Simulation summary

C13H18BF4NO2 [P21] by r2SCAN+rVV10 shifted to the HSE06 gap → refractive index at 589 nm (along b) 1.57, refractive index at 589 nm (at 33° from a) 1.62, refractive index at 589 nm (at 34° from c) 1.69
HfBi [P213] by r2SCAN → quadrupole coupling size (Bi) 140 MHz, highest NQR line (Bi) 23.3 MHz
NaTlMnCl4 [P21/m] by r2SCAN+U+rVV10 → energy above hull 85 meV/atom, density 3.74 g/cm³, formation energy with spin-orbit coupling -1.542 eV/atom
Ba2CrO5 [C2/m] by r2SCAN (remark: elastically unstable) → elastic constant (C11) 72.2 GPa, elastic constant (C12) 37.0 GPa, elastic constant (C13) 12.3 GPa, elastic constant (C22) 71.7 GPa, elastic constant (C23) 15.9 GPa, elastic constant (C33) 44.3 GPa
C7H4N2O2Se [P21] by r2SCAN+rVV10 → electrons per atom (filled shells, C 2p) 2.7, band centre from the valence band top (filled shells, C 2p) -4.60 eV, electrons per atom (filled shells, H 1s) 0.7, band centre from the valence band top (filled shells, H 1s) -5.62 eV, electrons per atom (filled shells, O 2p) 4.3, band centre from the valence band top (filled shells, O 2p) -3.97 eV
Sr3Ca3Ag4 [Amm2] by r2SCAN → states at the Fermi level per eV per atom of its element (Sr 4d) 0.79, states at the Fermi level per eV per atom of its element (Ca 3d) 0.73, states at the Fermi level per eV per atom of its element (Ag 4d) 0.032
IrCu3 [P4/nmm] by r2SCAN → colour CIELAB (L*) 86, colour CIELAB (a*) 0.00, colour CIELAB (b*) 2, colour CIELAB (C*) 2
NbMnCo2 [Fm-3m] by r2SCAN → colour CIELAB (L*) 78, colour CIELAB (a*) 0.00, colour CIELAB (b*) -5, colour CIELAB (C*) 5
Ba6AuSe2I3 [C2/m] by r2SCAN+rVV10 → mean Bader basin volume (Ba) 30.5 Å³, mean Bader basin volume (Au) 51.3 Å³, mean Bader basin volume (Se) 43.2 Å³, mean Bader basin volume (I) 53.0 Å³
C3H14F2N2O13S2U2 [P21] by r2SCAN+rVV10 → electrons per atom (filled shells, U 5f) 2.6, band centre from the valence band top (filled shells, U 5f) -1.61 eV, electrons per atom (filled shells, C 2p) 3.0, band centre from the valence band top (filled shells, C 2p) -3.77 eV, electrons per atom (filled shells, O 2p) 4.7, band centre from the valence band top (filled shells, O 2p) -2.45 eV
Ca3EuBr8 [R-3m] by r2SCAN+rVV10 → site moments (Eu) 6.88 μB
PrPtSi [I41md] by r2SCAN (remark: metallic, and in good metals electrons carry most of the heat) → bulk over shear modulus 2.85, longitudinal sound speed 4.37 km/s, transverse sound speed 2.14 km/s, mean sound speed 2.40 km/s, Debye temperature 257 K, minimum lattice thermal conductivity 0.62 W/(m K)
SrMo6S8 [R-3] by r2SCAN → resistivity times mean free path along worst axis 95.4 ×10⁻¹⁶ Ω m², spin polarisation of current -17 %
HoFe2B2 [I4/mmm] by r2SCAN (remark: metallic, and in good metals electrons carry most of the heat) → bulk over shear modulus 1.54, longitudinal sound speed 5.68 km/s, transverse sound speed 3.35 km/s, mean sound speed 3.71 km/s, Debye temperature 489 K, minimum lattice thermal conductivity 1.3 W/(m K)
MgPd5In4 [P4/mmm] by r2SCAN → formation energy -0.60 eV/atom
TaBe [Cmcm] by r2SCAN → absorption of a small sphere in water (400 to 700 nm) 19 μm²/μm³, absorption of a small sphere in water (700 to 1350 nm) 7.0 μm²/μm³